## a free-standing (001) film of 6 cation layers cut from monoclinic (P21/c) Hf0.5Zr0.5O2, Hf and Zr in alternate planes, 2×1 cell, bare, doped with 1 Zn for Hf and 1 O vacancy per 53 Å² cell, dopants in the middle layers
PBEsol on r2SCAN+rVV10 geometries results
remark: not checked against measurements; its sign can depend on which middle layer the dopants took
change in vacuum level difference upon doping (initially higher-E_vac face minus initially lower-E_vac face): 0.24 eV

## a free-standing (001) film of 6 cation layers cut from polar orthorhombic (Pca21) Hf0.5Zr0.5O2, polar axis c, Hf and Zr in alternate planes, 1×2 cell, with 2 × (OH⁻ added on the positive face and H⁺ added on the negative face), doped with 1 Ca for Hf and 1 O vacancy per 53 Å² cell, dopants in the outermost cation layer at the polarization's positive face
PBEsol on r2SCAN+rVV10 geometries results
remark: not checked against measurements; includes a lasting rearrangement of the host; sensitive to the arrangement of H
vacuum-level offset of the doped film minus that of the undoped film (positively polarized surface relative to negatively polarized surface): 0.78 eV

## a free-standing (111) film of 6 cation layers cut from polar orthorhombic (Pca21) HfO2, polar axis c, with 1 × (OH⁻ added on the positive face and H⁺ added on the negative face), doped with 1 Si for Hf per 45 Å² cell, dopants in the outermost cation layer at the polarization's positive face
r2SCAN+rVV10 results
remark: not checked against measurements; sensitive to the arrangement of H
vacuum-level offset of the doped film minus that of the undoped film (positively polarized surface relative to negatively polarized surface): -0.28 eV

## freestanding ZrO₂ membrane with (001) faces and 6 cation layers, derived from the polar oIII polymorph (Pca2_1), P ∥ c, 1×2 supercell of area 53 Å², 2 OH⁻/H⁺ adsorbate pairs on the +/− polar faces, 2 In on Zr sites plus 1 V_O, dopants in the first cation layer at the − face
LDA on r2SCAN+rVV10 geometries results
remark: not checked against measurements; sensitive to the arrangement of H
vacuum-level offset of the doped film minus that of the undoped film (positively polarized surface relative to negatively polarized surface): -0.14 eV

## freestanding ZrO₂ membrane with (111) faces and 6 cation layers, derived from the polar oIII polymorph (Pca2_1), P ∥ c, 1×2 supercell of area 92 Å², 2 OH⁻/H⁺ adsorbate pairs on the +/− polar faces, 2 Y on Zr sites plus 1 V_O, dopants in the first cation layer at the − face
r2SCAN on r2SCAN+rVV10 geometries results
remark: not checked against measurements; includes a lasting rearrangement of the host; sensitive to the arrangement of H
vacuum-level offset of the doped film minus that of the undoped film (positively polarized surface relative to negatively polarized surface): 0.41 eV

## a free-standing (001) film of 6 cation layers cut from polar orthorhombic (Pca21) ZrO2, polar axis c, 1×2 cell, with 2 × (OH⁻ added on the positive face and H⁺ added on the negative face), doped with 1 Ta for Zr and 1 N for O per 53 Å² cell, dopants in the middle layers
LDA on r2SCAN+rVV10 geometries results
remark: not checked against measurements; sensitive to the arrangement of H; its sign can depend on which middle layer the dopants took
vacuum-level offset of the doped film minus that of the undoped film (positively polarized surface relative to negatively polarized surface): -0.07 eV

## freestanding HfO₂ membrane with (111) faces and 6 cation layers, derived from the polar oIII polymorph (Pca2_1), bulk P ∥ c, 1×2 cell, 2 × [OH⁻(ads) on the +P face, H⁺(ads) on the −P face] + 2 La_Hf + 1 V_O per 90 Å² cell, central layers doped
PBEsol on r2SCAN+rVV10 geometries results
remark: not checked against measurements; sensitive to the arrangement of H; its sign can depend on which middle layer the dopants took
vacuum-level offset of the doped film minus that of the undoped film (positively polarized surface relative to negatively polarized surface): -0.90 eV

## a free-standing (001) film of 6 cation layers cut from monoclinic (P21/c) Hf0.5Zr0.5O2, Hf and Zr in alternate planes, 2×1 cell, bare, doped with 1 Sr for Hf and 1 O vacancy per 53 Å² cell, dopants in the middle layers
r2SCAN+rVV10 results
remark: not checked against measurements; its sign can depend on which middle layer the dopants took
change in vacuum level difference upon doping (initially higher-E_vac face minus initially lower-E_vac face): -0.57 eV

## a free-standing (001) film of 6 cation layers cut from polar orthorhombic (Pca21) Hf0.5Zr0.5O2, polar axis c, Hf and Zr in alternate planes, 1×2 cell, with 2 × (OH⁻ added on the positive face and H⁺ added on the negative face), doped with 1 N for O and 1 F for O per 53 Å² cell, dopants in the middle layers
r2SCAN+rVV10 results
remark: not checked against measurements; sensitive to the arrangement of H; its sign can depend on which middle layer the dopants took
vacuum-level offset of the doped film minus that of the undoped film (positively polarized surface relative to negatively polarized surface): -0.25 eV

## isolated GaN(0001) slab of 7 cation planes built from the P6_3mc wurtzite phase, 2×2 lateral cell, 3 adsorbed OH⁻ on the positive polar face and 3 H⁺ on the negative one, 1 In on Ga sites per 35 Å² in the first cation layer of the negative face
r2SCAN on r2SCAN+rVV10 geometries results
remark: not checked against measurements; sensitive to the arrangement of H
vacuum-level offset of the doped film minus that of the undoped film (positively polarized surface relative to negatively polarized surface): 0.03 eV

## substrate-free Hf₀.₅Zr₀.₅O₂ film 6 cation layers thick, cut parallel to the (1̄11) plane of the monoclinic P21/c crystal, Hf and Zr in alternate planes, with 2 H2O taken up on each face, doped with 1 Ti for Hf per 44 Å² cell, dopants in the middle layers
LDA on r2SCAN+rVV10 geometries results
remark: not checked against measurements; sensitive to the arrangement of H; its sign can depend on which middle layer the dopants took
change in vacuum level difference upon doping (initially higher-E_vac face minus initially lower-E_vac face): 0.11 eV

## freestanding ZrO₂ membrane with (001) faces and 6 cation layers, derived from the polar oIII polymorph (Pca2_1), bulk P ∥ c, 1×2 cell, 2 × [OH⁻(ads) on the +P face, H⁺(ads) on the −P face] + 2 Lu_Zr + 1 V_O per 53 Å² cell, central layers doped
r2SCAN on r2SCAN+rVV10 geometries results
remark: not checked against measurements; the doped film is only metastable; includes a rearrangement of a face; sensitive to the arrangement of H; its sign can depend on which middle layer the dopants took
vacuum-level offset of the doped film minus that of the undoped film (positively polarized surface relative to negatively polarized surface): -1.37 eV